Calculated properties

Within LDA on rescaled PBEsol geometries, a large monolayer-high island on the (10-10) surface of Ru (elemental ruthenium) in P6$_3$/mmc (0 K equilibrium island shape based on [-12-10]- and [0001]-oriented steps, unreconstructed) (remark: the same calculation in r2SCAN+rVV10 missed its lab check) is found to have a ratio of the island's greatest width to its least of 2.80, a share of the island's perimeter (taken by the step along [-12-10]) of 72 % and a share of the island's perimeter (taken by the step along [0001]) of 28 %. A large monolayer-high island on the (100) surface of Rh (metallic rhodium) in Fm-3m (0 K equilibrium island shape based on [010]- and [011]-oriented steps, unreconstructed) was studied in r2SCAN+rVV10 on rescaled PBEsol geometries (remark: this method missed its lab check; run without spin, though a magnetic state lies lower), where its ratio of the island's greatest width to its least equals 1.41, its share of the island's perimeter (taken by the step along [010]) equals 0.0 % and its share of the island's perimeter (taken by the step along [011]) equals 100 %.